Simulation summary

hexagonal Y2Cu3Ga6 [P-62m] by r²SCAN → number of electrons in occupied 4p states per Ga atom 2.3, barycentre of the filled part of the Ga 4p band referenced to the Fermi energy -3.28 eV
cubic HfNiRuGa [F-43m] by r²SCAN → number of electrons in occupied 4s states per Ga atom 1.1, barycentre of the filled part of the Ga 4s band referenced to the Fermi energy -7.72 eV, number of electrons in occupied 4p states per Ga atom 2.4, barycentre of the filled part of the Ga 4p band referenced to the Fermi energy -3.84 eV
Gd2IrPb [P4/mmm] by r²SCAN → number of electrons in occupied 6s states per Pb atom 1.6, barycentre of the filled part of the Pb 6s band referenced to the Fermi energy -8.71 eV, number of electrons in occupied 6p states per Pb atom 2.7, barycentre of the filled part of the Pb 6p band referenced to the Fermi energy -2.20 eV
rhombohedral Cu8Se3S3 [R-3m] by r²SCAN → number of electrons in occupied 3d states per Cu atom 9.7, barycentre of the filled part of the Cu 3d band referenced to the Fermi energy -2.31 eV, number of electrons in occupied 4p states per Se atom 4.8, barycentre of the filled part of the Se 4p band referenced to the Fermi energy -3.89 eV, number of electrons in occupied 3p states per S atom 5.0, barycentre of the filled part of the S 3p band referenced to the Fermi energy -3.96 eV